Computed values

compound; case; functional; remark; result
gas-phase reaction Al(CH3)3 + SiH3NHSiH3 → Al(N(SiH3)2)(CH3)2 + CH4; "second reactant: a molecular model of an imide bridge; surface modeled: silicon nitride"; ωB97X-D3(BJ); -; "ΔS‡(298 K, 1 bar) relative to separated reactants on the singlet surface -196.2 J/(mol K); zero-point vibrational energy contribution to the enthalpy of activation from separated reactants along the singlet path -0.4 kJ/mol"
F_O in low-density a-InGaZnO4 (4.75 g/cm³); O site originally coordinated by Ga (1.83 Å) and two In (2.10, 2.21 Å), E_F at the CBM, referenced to ½F2 and ½O2; DFT (r2SCAN); "a learned potential made the glass; not checked against measurements; one site in one model"; defect formation energy, q = +1 -0.68 eV
polar orthorhombic (Pca21) Hf0.5Zr0.5O2 with Ca on 3.12% of the cation sites and compensating vacancies on 1.56% of the O sites; (001) film at 0% biaxial strain, one quasi-random Zr16Hf15CaO63 cell, uniform polarization reversal with the polar and spacer layers swapping roles; DFT (LDA); not checked against measurements; "energy barrier for polarization reversal 52.4 meV per formula unit; energy of the switched state referenced to the as-built state, dopants staying on the same sites 19.4 meV per formula unit; P_s = ΔP/2 along the c axis 52.0 μC cm⁻²"
HfCl4/α-Al2O3(0001) (clean surface); molecular adsorption, coverage 0.73 nm⁻²; RPA@PBEsol//r2SCAN+rVV10; "not checked against measurements; at best metastable, as a reacted form is lower in r2SCAN+rVV10"; adsorption energy (negative if bound) -4.03 eV
clean Mo(110) surface; "reaction Mo(NMe2)4 → Mo(NMe2)3* + NMe2* (Mo(NMe2)4 = tetrakis(dimethylamido)molybdenum) at a full inhibitor layer of aniline (bound by aniline → C6H6N* + ½ H2; 2.6 per nm²), simulation cell cross-section 1.54 nm²"; rev-vdW-DF2//r2SCAN+rVV10; "not checked against measurements; a structure isn't fully relaxed; from a constrained structure, not a true saddle"; "E_TS relative to the separated reactants 3.60 eV; activation energy E_a referenced to the adsorbed state 4.27 eV; ΔE‡ shift of the TS level by the inhibitor (inhibited − uninhibited, best site on each) 7.45 eV"
α-quartz SiO2(0001) with 9.7 geminal silanols per nm²; Al atom (bonded to 2 C and Cl, and to O of the surface) of intact adsorbed AlMe2Cl, coverage 0.70 per nm²; PBEsol ΔSCF on r2SCAN+rVV10 geometries; not checked against measurements; ΔBE(Al 2p3/2) vs. Al bonded to 2 C and Cl in AlMe2Cl(g) -1.61 eV
clean Cu(111) surface; "RuO4 adsorbed on a full inhibitor layer of CF3COOH (bound by CF3COOH → C2O2F3* + ½ H2; 6.1 per nm²), simulation cell cross-section 1.48 nm²"; rev-vdW-DF2//r2SCAN+rVV10; "not checked against measurements; it binds more strongly between the inhibitors"; E_ads of the molecule (negative = bound) -0.20 eV
monoclinic HfO2; C–Sr complex (C_O–Sr_Hf), charge +4, at a 3-fold site of O, C1 symmetry, local vibrational mode: the 2nd highest of 4; DFT (r2SCAN); -; "KE(defect C)/KE(mode) 0.72; mode kinetic energy fraction on O at 1.28 Å from the defect's C 0.15; mode kinetic energy fraction on O at 1.29 Å from the defect's C 0.12"